crystal & symmetry & functional & optical birefringence & n \\
\hline
orthorhombic LiCa2ScSe4 & Cmmm & r2SCAN, of the electrons alone, at long wavelengths & 0.151 & 2.425 \\
monoclinic Na2AlBS4 & C2 & r2SCAN, of the electrons alone, at long wavelengths & 0.024 & 2.069 \\